DFT results

When the reaction Si-N + HF → Si-F + H-N of one molecule with one Si-N bond in vitreous Si3N4 (for one representative 1.74 Å Si–N bond, attacked Si coordinated by 4 N, leaving N by 3 Si, at 109° and 130° to the breaking bond) is calculated with r2SCAN+rVV10 (remark: a learned potential made the glass; the molecule splits at another bond first; the attacked bond doesn't fully break), the zero-point correction to the reaction energy (from the free gas and the empty glass) is 0.15 eV.
When the gas-phase reaction Al(CH3CH(CH3)O)I2 → AlI2 + CH3CH(CH3)O is calculated with a collision-limit estimate on ωB97M(2)//PBE0-D3(BJ) with Lindemann falloff (remark: not checked against measurements), the log10 of an upper bound on the rate constant in s⁻¹ (300 °C, in 100 Pa of N2) is -23.1.
We ran rev-vdW-DF2 on an adlayer of NH2 on Ru(0001) (1.02 nm² cell) and found that its work function (9.8 per nm²) is 2.63 eV, its mean Bader charge per adsorbate (9.8 per nm²) is -0.40 e, its work function (11.8 per nm²) is 3.40 eV, its mean Bader charge per adsorbate (11.8 per nm²) is -0.37 e, its work function (12.8 per nm²) is 2.98 eV and its mean Bader charge per adsorbate (12.8 per nm²) is -0.37 e.
We ran PBE0-D3(BJ)//ωB97X-D3(BJ) on the gas-phase dissociative electron attachment e⁻ + InCl2(NHtBu) → InCl(NHtBu)⁻ + Cl (remark: not checked against measurements) and found that its thermochemical threshold energy at 0 K is 1.30 eV.
We ran ωB97M-V//ωB97X-D3(BJ) on gas-phase Zn-atom loss from the Zn(SH)⁺ cation to form SH⁺ (remark: not checked against measurements) and found that its dissociation energy at 0 K is 3.48 eV.
When a free-standing (110) slab of tetragonal (P42/nmc) ZrO2 with 8 cation layers (indices referred to a 3.6 × 3.6 × 5.2 Å cell, in-plane lattice parameters optimized, as-cut areas used, clean surfaces) is calculated with r2SCAN+rVV10 (remark: not checked against measurements), the lower principal in-plane strain from the bulk's lattice (positive if tensile) is -2.17 %, the higher principal in-plane strain from the bulk's lattice (positive if tensile) is -0.52 % and the energy gained by relaxing the in-plane lattice is 21.3 meV per cation.
When cation-codoped polar orthorhombic HfO2 containing Ca (6.25% of cation sites) and Mo (6.25% of cation sites) (stress-free, Hf28Ca2Mo2O64 SQS supercell, one configuration) is calculated with DFT-PBEsol (remark: not checked against measurements), the mean optical permittivity is 5.39.
We ran DFT-HSE06 on tetragonal Ca5Ge3 [I4/mcm] (r2SCAN-relaxed structure) (remark: the structure isn't fully relaxed; its Fermi surface is small, so slight doping could change this greatly) and found that its product ρλ of resistivity and mean free path (constant mean free path, along a) is 253 ×10⁻¹⁶ Ω m², its product ρλ of resistivity and mean free path (constant mean free path, along c) is 187 ×10⁻¹⁶ Ω m² and its product ρλ of resistivity and mean free path (constant mean free path, from the conductivity's mean over directions) is 226 ×10⁻¹⁶ Ω m².